Calculated properties

process CH$_3$C(O)OOH + GeH$_2$(SiH$_3$)$_2$ → CH$_3$COOH + GeH(OH)(SiH$_3$)$_2$ in the aqueous phase, pure water as a continuum only, non-dissociated solutes at 1 mol/L by LC-ωPBE-D3(BJ)/SMD//B3LYP-D4 (remark: checked against only a few measurements) => reaction free energy at 25 °C -350.7 kJ mol⁻¹
aqueous-phase reaction of H$_3$PO$_4$ with Ge(OH)$_3$(SGeH$_3$) to form P(O)(OH)$_2$(OGe(OH)$_3$) and SH(GeH$_3$), pure water as a continuum only, non-dissociated solutes at 1 mol/L by ωB97M-V/C-PCM//B3LYP-D4 (remark: checked against only a few measurements) => reaction free energy at 25 °C 5.9 kJ mol⁻¹
solution reaction H$_2$O + Ge(OH)$_3$(OGeF$_2$(OH)) → GeF$_2$(OH)$_2$ + Ge(OH)$_4$ (solvent: water), pure water as a continuum only, non-dissociated solutes at 1 mol/L by PBE0-D3(BJ)/SMD//B3LYP-D4 (remark: checked against only a few measurements) => reaction free energy at 25 °C -7.4 kJ mol⁻¹
aqueous [B(OH)$_4$]⁻ → [BF(OH)$_3$]⁻ conversion by HF with release of H$_2$O, pure water as a continuum only, non-dissociated solutes at 1 mol/L by r2SCAN-D4/SMD//B3LYP-D4 (remark: ωB97M-V favors borates' fluorination far too much, to judge by measurements; the continuum hydrates HF too weakly) => reaction free energy at 25 °C -58.1 kJ mol⁻¹
conversion of H2O + Nb(O)(OH)2(NHNb(O)(OH)2) to Nb(O)(OH)2(NH2) + Nb(O)(OH)3 in water, undissociated solutes at 1 mol L⁻¹ in pure water, no explicit solvent molecules by LC-ωPBE-D3(BJ)/SMD//B3LYP-D4 (remark: checked against only a few measurements) => reaction free energy at 25 °C -65.9 kJ mol⁻¹
process H$_2$O$_2$ + SiH(OH)(SiH$_3$)$_2$ → H$_2$O + SiH(OH)(SiH$_3$)(OSiH$_3$) in the aqueous phase, pure water as a continuum only, non-dissociated solutes at 1 mol/L by PBE0-D3(BJ)/SMD//B3LYP-D4 (remark: checked against only a few measurements) => reaction free energy at 25 °C -500.0 kJ mol⁻¹
aqueous reaction HOOCCOOH + Sn(OH)3(OIn(OH)2(H2O)) → In(OH)2(OC(O)(C(O)(OH)))(H2O) + Sn(OH)4, pure water as a continuum only, non-dissociated solutes at 1 mol/L by r2SCAN-D4/SMD//B3LYP-D4 (remark: checked against only a few measurements) => reaction free energy at 25 °C -41.8 kJ mol⁻¹
reaction H$_3$PO$_4$ + SiF(OH)$_3$ → HF + Si(OH)$_3$(OP(O)(OH)$_2$) in water, pure water as a continuum only, non-dissociated solutes at 1 mol/L by PBE0-D3(BJ)/SMD//B3LYP-D4 (remark: checked against only a few measurements; the continuum hydrates HF too weakly) => reaction free energy at 25 °C 39.8 kJ mol⁻¹
aqueous reaction H9FN6Si4 (SMILES F[Si]12N[SiH]3N[SiH](N[SiH](N3)N1)N2) + H2O → H11FN6OSi4 (SMILES N[SiH]1N[SiH]2N[SiH](N1)N[Si](O)(F)N2), pure water as a continuum only, non-dissociated solutes at 1 mol/L by PBE0-D3(BJ)/SMD//B3LYP-D4 (remark: checked against only a few measurements) => reaction free energy at 25 °C -91.2 kJ mol⁻¹
the aqueous reaction H3PO4 + SiH3(OSiH3) → P(O)(OH)2(OSiH3) + SiH3(OH), undissociated molecules at 1 mol/L in pure water, no explicit solvent by PBE0-D3(BJ)/SMD//B3LYP-D4 (remark: checked against only a few measurements) => reaction free energy at 25 °C 8.9 kJ mol⁻¹
process H$_2$O + InCl$_2$(AsH$_2$)(H$_2$O) → AsH$_3$ + InCl$_2$(OH)(H$_2$O) in the aqueous phase, pure water as a continuum only, non-dissociated solutes at 1 mol/L by ωB97M-V/SMD//B3LYP-D4 (remark: checked against only a few measurements) => reaction free energy at 25 °C 50.2 kJ mol⁻¹, electronic reaction energy 70.6 kJ mol⁻¹
aqueous-phase reaction of CH$_3$COOH with SiF$_2$(OSiH$_3$)$_2$ to form SiF$_2$(OSiH$_3$)(OC(O)(CH$_3$)) and SiH$_3$(OH), pure water as a continuum only, non-dissociated solutes at 1 mol/L by r2SCAN-D4/SMD//B3LYP-D4 (remark: checked against only a few measurements) => reaction free energy at 25 °C 39.7 kJ mol⁻¹
process H$_2$O$_2$ + Si(GeH$_3$)$_4$ → H$_2$O + Si(GeH$_3$)$_3$(OGeH$_3$) in the aqueous phase, pure water as a continuum only, non-dissociated solutes at 1 mol/L by DLPNO-CCSD(T)/CBS//B3LYP-D4 plus ωB97M-V/SMD solvation (remark: checked against only a few measurements) => reaction free energy at 25 °C -405.2 kJ mol⁻¹
process H$_2$O$_2$ + SnH$_3$(SiH$_3$) → H$_2$O + SnH$_3$(OSiH$_3$) in the aqueous phase, pure water as a continuum only, non-dissociated solutes at 1 mol/L by PBE0-D3(BJ)/SMD//B3LYP-D4 (remark: checked against only a few measurements) => reaction free energy at 25 °C -398.8 kJ mol⁻¹
process CH$_3$C(O)OOH + SiF(GeH$_3$)$_3$ → CH$_3$COOH + SiF(GeH$_3$)$_2$(OGeH$_3$) in the aqueous phase, pure water as a continuum only, non-dissociated solutes at 1 mol/L by LC-ωPBE-D3(BJ)/SMD//B3LYP-D4 (remark: checked against only a few measurements) => reaction free energy at 25 °C -446.5 kJ mol⁻¹
reaction Si(CH$_3$)$_3$(OSiF$_3$) + H$_3$PO$_4$ → Si(OH)(CH$_3$)$_3$ + SiF$_3$(OP(O)(OH)$_2$) in water, pure water as a continuum only, non-dissociated solutes at 1 mol/L by DLPNO-CCSD(T)/CBS//B3LYP-D4 plus ωB97M-V/SMD solvation (remark: checked against only a few measurements) => reaction free energy at 25 °C 35.3 kJ mol⁻¹